Crystal & Symmetry & System & Method & Result \\
\hline
monoclinic Cd$_{3}$S$_{2}$Se & No. 12 & -3.6% equibiaxial strain in (001), other strain components zero & GGA-PBEsol & ΔE vs. the undeformed cell 33.60 meV per atom; mean in-plane stress σ$_{∥}$ (positive = tensile) -7.603 GPa \\
NiAu & R-3m & -2% biaxial strain in the (0001) plane & EAM (force field) & ΔE vs. the undeformed cell 8.188 meV per atom; mean in-plane stress σ$_{∥}$ (positive = tensile) -4.781 GPa \\
anatase TiO$_{2}$ & No. 141 & under +4.5% shear between [110] and [001] & PET-MAD-S 1.6 (machine-learned potential) & ΔE vs. the undeformed cell 2.808 meV per atom; shear stress τ 1.901 GPa \\
orthorhombic Ti$_{2}$MoNbRu$_{4}$ & No. 47 & -3.6% equibiaxial strain in (100), other strain components zero & PET-MAD-S 1.6 (machine-learned potential) & ΔE vs. the undeformed cell 54.18 meV per atom; mean in-plane stress σ$_{∥}$ (positive = tensile) -17.13 GPa \\